{"compound": "intact N2 molecule in the interstitial space of amorphous In–Ga–Zn oxide (In/Ga/Zn = 2/1/2)", "system": "adjacent to a void, where the charge 0 state is an N2 molecule with no metal bound to either N, Fermi energy at the conduction band edge, relative to gaseous N2", "method": "HSE06 (relaxed in HSE06)", "remark": "a learned potential made the glass; not checked against measurements; without dispersion; one site in one model", "formation energy in charge state 0 [eV]": 0.45}
{"compound": "SiCH3 adsorbed on the O-precovered (14.5 nm⁻²), Si-terminated (112) surface of tetragonal MoSi2", "system": "in-plane cell area 1.24 nm²", "method": "RPBE//rev-vdW-DF2", "remark": "the same calculation in rev-vdW-DF2 missed its lab check on clean surfaces; the surface itself rearranges; the layer rearranges into a higher form than its reference, and a lower one may exist; the layer has a lower arrangement that the search missed; may include a further rebuilding of the surface", "formation energy (gas-phase references: CH4, SiH4, H2) [eV]": 2.27, "coverage-induced change in adsorption energy from the clean surface (positive if weaker) [eV]": 1.94}
{"compound": "interstitial H2O (molecular or as 2 OH) in a-In-Ga-Zn-O with In:Ga:Zn = 2:1:1", "system": "at a site beside a void where it rests at charge 0 as two hydroxyls, with O bonded to Ga at 1.86 Å, Zn at 1.95 Å, and O bonded to Ga at 2.03 Å, Zn at 2.05 Å, In at 2.21 Å, Fermi level at the conduction band minimum, against water vapour", "method": "HSE06 (relaxed in HSE06)", "remark": "a learned potential made the glass; not checked against measurements, and a related check on crystals missed; without dispersion; one site in one model", "formation energy in charge state 0 [eV]": -0.56}
{"compound": "NH2/Ir(211)", "method": "optB88-vdW//rev-vdW-DF2", "remark": "the same calculation in rev-vdW-DF2 missed its lab check", "formation energy with NH3(g) and H2(g) as reference states [eV]": -1.29}
{"compound": "Co/Si-terminated CoSi2(110) with adsorbed SiCl", "method": "RPBE//rev-vdW-DF2", "remark": "the same calculation in rev-vdW-DF2 missed its lab check", "formation energy (gas-phase references: SiH4, HCl, H2) [eV]": -1.37}
{"compound": "amorphous indium gallium zinc oxide (In:Ga:Zn = 1:3:2 in atomic ratio) with interstitial chlorine", "system": "at a site where it rests at charge -1 as a chloride ion, with Cl bonded to Zn at 2.52 Å, Ga at 2.59 Å, Ga at 2.64 Å, In at 2.93 Å, Fermi level at the conduction band minimum, against ½Cl2", "method": "HSE06 (relaxed in HSE06)", "remark": "a learned potential made the glass; not checked against measurements; one site in one model; includes a lasting rearrangement of the glass", "formation energy in charge state -1 [eV]": -1.32}
{"compound": "RuO on O-precovered Ru(0001) (7.9 O/nm²)", "system": "in-plane cell area 1.02 nm²", "method": "optB88-vdW//rev-vdW-DF2", "remark": "the same calculation in rev-vdW-DF2 missed its lab check on clean surfaces", "ΔEf (vs. Ru(s), H2O(g), H2(g)) [eV]": 2.41, "coverage-induced change in adsorption energy from the clean surface (positive if weaker) [eV]": 1.33}
{"compound": "MoO(CH3)Cl3 adsorbed on Mo(321)", "method": "r2SCAN+rVV10//rev-vdW-DF2", "remark": "the same calculation in rev-vdW-DF2 missed its lab check; some starts fell apart, so it may be short-lived", "formation energy referenced to solid Mo and gas-phase CH4, HCl, H2O and H2 [eV]": -6.68}
{"compound": "Al(CH3CH(CH2)CH3)3I(ads) on aluminum-terminated γ-TiAl(110)", "method": "optB88-vdW//rev-vdW-DF2", "remark": "the same calculation in rev-vdW-DF2 missed its lab check", "E_form using solid Al and CH4, HI and H2 gases as references [eV]": 4.73}
{"compound": "molecular N2 interstitial defect in low-density a-InGaZnO4 (5.53 g/cc)", "system": "adjacent to a void, where the charge 0 state is an N2 molecule with no metal bound to either N, Fermi energy at the conduction band edge, relative to gaseous N2", "method": "HSE06", "remark": "a learned potential made the glass; not checked against measurements; without dispersion; one site in one model", "formation energy in charge state 0 [eV]": 0.80}
{"compound": "atomic C adsorbed on Al-terminated θ-CuAl2(001) precovered with 10.9 O per nm²", "system": "in-plane cell area 1.46 nm²", "method": "rev-vdW-DF2", "remark": "this method missed its lab check on clean surfaces; the surface itself rearranges; the layer rearranges into a higher form than its reference, and a lower one may exist; the layer has a lower arrangement that the search missed; may include a further rebuilding of the surface", "formation energy with CH4(g) and H2(g) as reference states [eV]": 1.65, "coverage-induced change in adsorption energy from the clean surface (positive if weaker) [eV]": -0.30}
{"compound": "ring-C6 adsorbed on Si-terminated NbSi2(10-12)", "system": "ring-C6: a ring of bare carbon atoms", "method": "optB88-vdW//rev-vdW-DF2", "remark": "the same calculation in rev-vdW-DF2 missed its lab check; the surface itself rearranges", "formation energy with CH4(g) and H2(g) as reference states [eV]": 9.74}
{"compound": "CHCCH adsorbed on N-terminated ε-TaN(10-11)", "method": "r2SCAN+rVV10//rev-vdW-DF2", "remark": "the same calculation in rev-vdW-DF2 missed its lab check", "formation energy with CH4(g) and H2(g) as reference states [eV]": 2.94}
{"compound": "near-interface O vacancy in the nitrided SiO2/4H-SiC system on the polar (0001) and (000-1) faces", "system": "2.3 Å into the amorphous SiO2 from interface 2, the C face, (000-1), of 4H-SiC against nitrided SiO2, at a site bonded to 2 Si, Fermi level at the VBM of 4H-SiC, against O2 molecules", "method": "HISS", "remark": "one site in one model; not converged with the cell's size; not checked against measurements", "defect formation energy in charge state +2 [eV]": 3.24}
{"compound": "NiO(EtCp) adsorbed on Ni(111)", "method": "optB88-vdW//rev-vdW-DF2", "remark": "the same calculation in rev-vdW-DF2 missed its lab check", "E_form using solid Ni and CH4, H2O and H2 gases as references [eV]": 6.07}
{"compound": "interstitially incorporated H2 molecule in amorphous indium-gallium oxide (In:Ga molar ratio of 1:5)", "system": "mean over positions adjacent to cavities, electron chemical potential at the CBM, measured from H2 gas", "method": "HISS", "remark": "a learned potential made the glass; not checked against measurements", "formation energy of intact H2 in charge state 0 [eV]": 0.21}
{"compound": "N-doped amorphous Ga-Zn-O (one N_O, Ga:Zn = 1:5)", "system": "O site, pre-defect bonds 1.88/1.90 Å to Zn and 1.98 Å to Ga, EF = EC, vs. ½N2 and ½O2", "method": "HSE06 (relaxed in HSE06)", "remark": "a learned potential made the glass; not checked against measurements, and a related check on crystals missed; one site in one model; includes a lasting rearrangement of the glass", "formation energy in charge state +1 [eV]": 5.12, "formation energy in charge state -1 [eV]": 3.88}
{"compound": "SiF surface species on C54-TiSi2(131) with Si and Ti in the outermost layer (axis lengths a < b < c)", "method": "rev-vdW-DF2", "remark": "this method missed its lab check; some starts fell apart, so it may be short-lived", "formation energy (gas-phase references: HF, SiH4, H2) [eV]": -1.95}
{"compound": "F-doped amorphous In-Zn-O (one F_O, In:Zn = 1:3)", "system": "parent site O, CN = 4: Zn 2.02 Å, In 2.11 Å, In 2.11 Å, In 2.45 Å, Fermi level: CBM, references: ½F2, ½O2", "method": "r2SCAN", "remark": "a learned potential made the glass; not checked against measurements; one site in one model", "formation energy in charge state +1 [eV]": -1.57}
{"compound": "V_O near the m-HfO2(001)/a-SiO2 interface", "system": "2.0 Å into the amorphous SiO2 from interface 1, at a site bonded to 2 Si, Fermi level at the VBM of monoclinic HfO2, against O2 molecules", "method": "HISS", "remark": "one site in one model; not checked against measurements", "defect formation energy in charge state +2 [eV]": -3.97, "defect formation energy in charge state +1 [eV]": 0.98}
{"compound": "CH3N(CH)NH2/W(110)", "method": "rev-vdW-DF2", "remark": "this method missed its lab check", "formation energy (gas-phase references: CH4, NH3, H2) [eV]": 1.39}
{"compound": "Cl-doped amorphous Ga-Zn-O (one Cl_O, Ga:Zn = 1:2)", "system": "parent site O, CN = 4: Ga 1.89 Å, Zn 1.96 Å, Zn 2.01 Å, Zn 2.02 Å, Fermi level: CBM, references: ½Cl2, ½O2", "method": "HSE06 (relaxed in HSE06)", "remark": "a learned potential made the glass; not checked against measurements; one site in one model; the ion has left its site, so it's more like an interstitial near a neutral vacancy; includes a lasting rearrangement of the glass", "formation energy in charge state -1 [eV]": 2.58}
{"compound": "O vacancy near the interface of SiO2 on Si(001) under 1.5% biaxial tension", "system": "0.3 Å into the Si from interface 1, at a site bonded to 2 Si, Fermi level at the VBM of Si, against O2 molecules", "method": "HISS", "remark": "one site in one model; not checked against measurements", "defect formation energy in charge state 0 [eV]": 5.59}
{"compound": "H interstitial near the Al2O3/GaN(0001) interface", "system": "2.5 Å into the GaN from interface 1, the Ga face, (0001), of GaN against Al2O3, bonded to 1 N at charge +1, bonded to 2 Ga at charge -1, Fermi level at the VBM of GaN, against H2 molecules", "method": "HSE06", "remark": "one site in one model; its depth differs with its charge; not checked against measurements", "defect formation energy in charge state +1 [eV]": -1.41}